Computed values

Q: What does r²SCAN+rVV10 give for the reaction SiCl4(g) + H* → SiCl3* + HCl(g) (exchange with a surface group; the two bonds swap partners) at a surface Si atom on H/Si(001)-(2×1) (2.36 nm² cell)?
A: The d(Si–Si) at the TS (bond formed) is 2.78 Å, the transition-state interatomic distance of the Cl–H bond made in the reaction is 1.97 Å, the R(Si-Cl) in the transition-state geometry, bond broken is 3.02 Å, the R(Si-H) in the transition-state geometry, bond broken is 1.76 Å and the lower bound on ν‡ (imaginary mode, absolute value) is 452 cm-1.

Q: What does r²SCAN+rVV10 give for the reaction SiH2Cl2(g) → SiHCl2* + H* (dissociative adsorption) at the two atoms of one dimer (bare Si and bare Si) on otherwise H-covered 3C-SiC(001)-2×1 (1.52 nm² cell)?
A: The d(Si–Si) at the TS (bond formed) is 2.97 Å, the transition-state interatomic distance of the H–Si bond made in the reaction is 1.67 Å, the R(Si-H) in the transition-state geometry, bond broken is 1.63 Å and the lower bound on ν‡ (imaginary mode, absolute value) is 84 cm-1.